LAK + Boltzmann transport with a constant mean free path predicts that Mg₂Ir₅ZnB₂ (space group #127) (DFT-r2SCAN optimised crystal structure) (remark: the same calculation in r2SCAN missed its lab check; a component's sign depends on the scattering that is assumed; so anisotropic that a polycrystal's value can lie far from the mean) has an ordinary weak-field Hall coefficient at 295 K (negative if electron-like) (field along a) of 2.38 ×10⁻¹⁰ m³/C, an ordinary weak-field Hall coefficient at 295 K (negative if electron-like) (field along c) of -2.59 ×10⁻¹⁰ m³/C and an ordinary weak-field Hall coefficient at 295 K (negative if electron-like) (averaged over directions) of 0.725 ×10⁻¹⁰ m³/C.
HSE06 on r2SCAN geometries gives an In atom (neighbours O at 2.14, 2.16, 2.19, 2.20 and 2.20 Å; H at 1.92 Å; nearest metal In at 3.12 Å; 1.92 Å from the defect) at an O vacancy holding one H (charge -1; as H on metal; the missing O was bonded to 3 In and 1 Ga; nearest metals In at 2.1 Å, In at 2.3 Å, Ga at 2.4 Å, In at 2.6 Å and Ga at 3.7 Å) in amorphous InGaZnO4 (remark: such values missed their lab check, which had only other elements; a learned potential made the glass; metals trap two of the electrons, and in HSE06 such forms are almost never as stable as charge +1) a quadrupole coupling C_Q of ¹¹⁵In of 97 MHz and a field-gradient asymmetry η of 0.64.
transition-state theory on HSE06-D3(BJ)//r2SCAN+rVV10 predicts that the etch step (*N)2(*NH)Si(OH) + H2O(g) → (*N)2Si(OH)2···*NH2 (H2O adding across the Si-N back bond (to *NH)) on β-Si3N4(0001) with 6.0 NH2 and 6.0 NH per nm² (1.50 nm² cell) (remark: r2SCAN+rVV10 missed its lab check on barriers) has a log10 of the rate of crossing the barrier in s⁻¹ (from the gas at 1 Torr, per free site, 25 °C) of -24.9, a log10 of the rate of crossing the barrier in s⁻¹ (from the gas at 1 Torr, per free site, 250 °C) of -13.4, a log10 of the rate of crossing the barrier in s⁻¹ (from the gas at 1 Torr, per free site, 600 °C) of -7.2, a log10 of the rate constant of crossing the barrier in s⁻¹ (from the adsorbed state, 25 °C) of -22.9, a log10 of the rate constant of crossing the barrier in s⁻¹ (from the adsorbed state, 250 °C) of -8.1 and a log10 of the rate constant of crossing the barrier in s⁻¹ (from the adsorbed state, 600 °C) of -0.2.
r2SCAN on r2SCAN+rVV10 geometries gives reacted HCOOH (inserted into a surface Si-Si bond) on Si(100)-(2×1), with one OH and one H on each dimer, and every OH on the same side of the row (coverage 0.85 per nm²) (remark: other products may be lower) a shift of the vacuum level by the adsorbate (relative to the adsorbate-free surface) of -0.25 eV.
RPBE ΔSCF on r2SCAN+rVV10 geometries gives a C atom (bonded to 3 C, and to 2 Ru of the surface) of intact adsorbed benzaldehyde on Ru(0001), with a quarter layer of O in hcp hollows (2×2) (coverage 0.99 per nm²) (remark: not checked against measurements; a bond of the surface opens) a core-level C 1s binding-energy shift (relative to C bonded to 3 C in gaseous benzaldehyde, after adding the adsorbate-free surface's work function) of -1.27 eV.
r2SCAN ΔSCF on r2SCAN+rVV10 geometries gives a surface Mo atom (bonded to 10 Mo, and to Hf of the adsorbate; 0.1 Å above the adsorbate-free surface's top heavy atom) beside intact adsorbed HfCp2Me2 on bare Mo(110) (coverage 0.89 per nm²) (remark: its lab check passed, but had no case like this; partly dissociated, with a bond stretched by over 18%; at best metastable, as a reacted form is lower) a core-level Mo 3d5/2 binding energy (from the Fermi level, calibrated to one measured line) of 227.76 eV, a core-level Mo 3d5/2 binding-energy shift (relative to the substrate's own line) of -0.13 eV, an initial-state part of the Mo 3d5/2 shift (relative to the substrate's own line) of 0.00 eV and a final-state (screening) part of the Mo 3d5/2 shift (relative to the substrate's own line) of -0.13 eV.
r2SCAN+rVV10 predicts that a free-standing (111) film of 4 cation layers cut from monoclinic (P21/c) HfO2 (bare) (remark: not checked against measurements) has a mean cation Bader charge in cation layer 1 (counted from the surface, mean of both faces) of 2.62 e and a mean cation Bader charge in cation layer 2 (counted from the surface, mean of both faces) of 2.65 e.
RPBE at r2SCAN's lattice predicts that the oxygen-gallium pair (Oᵢ–Ga_{Si}) in 4H-carborundum (4H polytype, charge +1, Cs symmetry, local vibrational mode: the 3rd highest of 3, mainly a stretch of Si-O, in a phonon gap) (remark: its lab check passed, but had no case like this) has a harmonic wavenumber of 689 cm-1.
transition-state theory on optB88-vdW//r2SCAN+rVV10 predicts that the reaction O-H* + Ru(EtCp)2 → O-Ru(EtCp)* + EtCpH (Ru(EtCp)2 = bis(ethylcyclopentadienyl)ruthenium) at a full inhibitor layer of (dimethylamino)trimethylsilane (bound by SiMe3(NMe2) + H* → SiC3H9* + C2H7N; 2.5 per nm²) on (101)-oriented α-cristobalite SiO₂ with single ≡Si–OH groups at a surface concentration of 4.9 nm⁻² (1.63 nm² periodic slab, gas held at 10 Pa) (remark: not checked against measurements; a higher saddle may lie on the way; with estimated vibrations) has a log10 of the net rate per site in s⁻¹, ignoring competing reactions (150 °C) of -38.2, a log10 of the net rate per site in s⁻¹, ignoring competing reactions (250 °C) of -31.6 and a log10 of the net rate per site in s⁻¹, ignoring competing reactions (350 °C) of -27.0.
harmonic transition-state theory on r2SCAN+rVV10//rev-vdW-DF2 gives the Si(CH₃)₂* fragmentation step giving SiCH₃* + CH₃* on an Ir(111) slab (remark: the same calculation in rev-vdW-DF2 missed its lab check on barriers) a log10 of the forward rate constant in s⁻¹ (200 °C) of 10.6, a log10 of the forward rate constant in s⁻¹ (300 °C) of 10.8, a log10 of the forward rate constant in s⁻¹ (400 °C) of 11.0 and a log10 of the backward rate constant in s⁻¹ (300 °C, per site at unit coverages) of 6.2.
DLPNO-CCSD(T)/CBS//B3LYP-D4 plus ωB97M-V/SMD solvation predicts that the aqueous reaction H3PO4 + Si(OH)3(OB(OH)2) → P(O)(OH)2(OB(OH)2) + Si(OH)4 (undissociated molecules at 1 mol/L in pure water, no explicit solvent) (remark: checked against only a few measurements) has a Gibbs energy of reaction at 25 °C of 6.7 kJ/mol.
scalar-relativistic LDA gives a single gas-phase pair of neutral Si and Y atoms (most stable electronic state found, E = 0 for the dissociated atoms) (remark: not checked against measurements) an interaction energy (1.1 Å apart) of 72.23 eV, an interaction energy (1.2 Å apart) of 46.81 eV, an interaction energy (1.3 Å apart) of 29.74 eV, an interaction energy (1.4 Å apart) of 18.64 eV, an interaction energy (1.5 Å apart) of 11.39 eV and an interaction energy (1.6 Å apart) of 6.599 eV.
transition-state theory on RPBE//r2SCAN+rVV10 predicts that the reaction O-H* + InEt3 → O-InEt2* + C2H6 (first ligand exchange) on hydroxylated wurtzite ZnO(0001) with 5.6 bridging OH/nm² (lateral cell area of 1.08 nm²) (remark: r2SCAN+rVV10 missed its lab check on barriers; the polar slab has an unscreened field) has a log10 of the rate constant of crossing the barrier in s⁻¹ (from an intermediate, 100 °C) of 0.3, a log10 of the rate constant of crossing the barrier in s⁻¹ (from an intermediate, 200 °C) of 2.9, a log10 of the rate constant of crossing the barrier in s⁻¹ (from an intermediate, 300 °C) of 4.6 and a log10 of the rate constant of crossing the barrier in s⁻¹ (from an intermediate, 400 °C) of 5.7.
ωB97M-V//ωB97X-D3(BJ) predicts that the gas-phase dissociative ionization e⁻ + ZnH(iPr) → Zn(iPr) + H⁺ + 2 e⁻ (remark: not checked against measurements) has a thermochemical threshold energy at 0 K of 16.73 eV.
r2SCAN with semicore states predicts that an O atom (bonded to 3 In and 1 Zn at 2.05 to 2.23 Å) in In-Ga-Zn oxide (amorphous, 2:1:1 metal atomic ratio) (pristine, quenched model 7) (remark: such values missed their lab check; a learned potential made the glass) has a quadrupole coupling C_Q of ¹⁷O of 2.99 MHz.
ωB97M-V without VV10//ωB97X-D3(BJ) gives gaseous ZrF4(NH3) (name: amminetetrafluorozirconium) (remark: not checked against measurements) a mean static electronic polarizability of 7.11 Å³.
harmonic transition-state theory on RPBE//rev-vdW-DF2 gives the reaction CHNH* → CH* + NH* on Ru/Si-terminated CsCl-type RuSi(110) a log10 of the forward rate constant in s⁻¹ (200 °C) of -2.5, a log10 of the forward rate constant in s⁻¹ (300 °C) of 0.1, a log10 of the forward rate constant in s⁻¹ (400 °C) of 2.0 and a log10 of the backward rate constant in s⁻¹ (300 °C, per site at unit coverages) of 2.5.
DFT (r2SCAN) gives a Ga atom (neighbours O at 1.83, 1.93 and 1.94 Å; nearest metal Ga at 2.95 Å; 1.74 Å from the defect) with the most spin in its sphere at an O vacancy (charge +1; the missing O was bonded to 3 Ga; nearest metals Ga at 1.7 Å, Ga at 1.9 Å, Ga at 2.6 Å, Ga at 3.4 Å and Zn at 3.4 Å) in In-Ga-Zn oxide (amorphous, 1:2:1 metal atomic ratio) (remark: a learned potential made the glass; this form is never the stable one in HSE06) a net s spin on the atom (in its PAW sphere) of 0.061 electrons, a net p spin on the atom (in its PAW sphere) of 0.077 electrons and a net d spin on the atom (in its PAW sphere) of 0.011 electrons.
optB88-vdW//rev-vdW-DF2 predicts that *CH₃CHCH₂ → *CH₃CHCH + *H over Cu(111) (remark: the same calculation in rev-vdW-DF2 missed its lab check) has an activation barrier from the adsorbed reactant of 1.44 eV and an energy of the transition state relative to the gas-phase reactant of 0.97 eV.
ωB97X-D3(BJ) gives the gas-phase conversion of WF₆ to WClF₅ via protonolysis by HCl with release of HF a W-F distance (reacting bond in the first reactant) of 1.84 Å, a W-F Mayer bond order (reacting bond in the first reactant) of 1.09, a Hirshfeld charge on the W in the first reactant of 0.99 e, a H-Cl distance (reacting bond in the second reactant) of 1.28 Å and a H-Cl Mayer bond order (reacting bond in the second reactant) of 0.99.
r2SCAN + defect scattering theory predicts that Zr2Si (space group I4/mcm) (remark: not checked against measurements) has a residual resistivity per at.% of excess Si (dilute limit, with Si on Zr's site as the compensating defect) of 30.4 μΩ cm.
DFT (r2SCAN) predicts that a chlorine substitutional on arsenic (ClAs) in gallium(III) arsenide (GaAs) (minimum-energy configuration at every charge state) has a relaxation volume (charge 0) of 2.2 Å³, a slope of the formation energy with tensile biaxial strain in the (001) plane (charge 0, minimum over orientations) of -79 meV/%, a slope of the formation energy with tensile biaxial strain in the (001) plane (charge 0, maximum over orientations) of 124 meV/%, a slope of the formation energy with tensile strain under uniaxial stress along [110] (charge 0, minimum over orientations) of -39 meV/% and a slope of the formation energy with tensile strain under uniaxial stress along [110] (charge 0, maximum over orientations) of 119 meV/%.
LAK gives D022 Al3Ta (space group I4/mmm) (r2SCAN structure) a mean Fermi velocity of 4.59 ×10⁵ m/s.
HSE06 on r2SCAN+rVV10 geometries predicts that wurtzite GaN doped with Sc (16.7% of all cation sites), with the dopants filling adjacent c-planes in sequence (no applied stress, Ga₄₀Sc₈N₄₈ supercell, polarity inversion in 48 f.u. via the lowest-energy unconstrained route found) has a calculated band gap (at the transition state) of 3.25 eV.
ωB97X-D3(BJ) gives gaseous SbH2(OiPr)⁻ (doublet, anion of: dihydrido(isopropoxo)antimony) a highest Hirshfeld spin population on one lone H on the central Sb of 0.08 and a Hirshfeld spin population on the isopropoxo ligand of 0.17.
PBE0-D3(BJ) predicts that the gas-phase reaction Nb(NMe2)5 → Nb(NMe2)4 + NMe2 has a Nb-N distance to the leaving ligand in the reactant of 2.040 Å, a total Wiberg-Mayer bond order to the leaving ligand of 0.90, a relaxed force constant of the bond that breaks of 243 N/m, a Bader charge on the leaving ligand in the reactant of -0.50 e and an electronic dissociation energy to unrelaxed fragments of 320 kJ/mol.